{"compound": "AgN2NaO4(100)", "space_group": "#43", "system": "d_slab = 5.8 Å", "method": "DFT-PBEsol", "remark": "doubtful: the cells may differ in a second way, such as a distortion that only some of them made, so their differences needn't come from the stated change", "ionization potential [eV]": 5.94}
{"compound": "Cl6CsV(110)", "space_group": "#216", "system": "d_slab = 7.1 Å", "method": "DFT-PBEsol", "ionization potential [eV]": 7.09}
{"compound": "YMoN3", "space_group": "Ama2", "system": "(100) surface, 11.2 Å film", "method": "DFT-r2SCAN", "ionization potential [eV]": 4.63}
{"compound": "BaMgO2(100)", "space_group": "#129", "system": "d_slab = 11.8 Å", "method": "HISS", "ionization potential [eV]": 5.38}
{"compound": "Hf2Se6Sn", "space_group": "#162", "system": "two-dimensional crystal, 4 ML", "method": "HSE06+D3", "ionization potential [eV]": 6.34}
{"compound": "CSScY(11-20)", "space_group": "#160", "system": "d_slab = 3.6 Å", "method": "DFT-r2SCAN", "ionization potential [eV]": 3.65}
{"compound": "B2C2Mg(001)", "space_group": "#58", "system": "d_slab = 6.9 Å", "method": "DFT-HSE06", "ionization potential [eV]": 5.35}
{"compound": "Al2In3P3Sb2(11-20)", "space_group": "#160", "system": "d_slab = 8.4 Å", "method": "DFT-PBEsol", "ionization potential [eV]": 5.04}